{"compound": "Hf2VS3Te3", "space_group": "Cm, no. 8", "system": "isolated sheet, 2-layer-thick film", "method": "rev-vdW-DF2", "remark": "doubtful", "energy of cleavage [J/m²]": 0.37}
{"compound": "tetragonal InTe", "space_group": "I4/mcm", "system": "(101) surface, 5.5 Å film", "method": "rev-vdW-DF2", "remark": "doubtful: it includes the strain energy of another functional's geometry", "γ_surf [J/m²]": 0.26}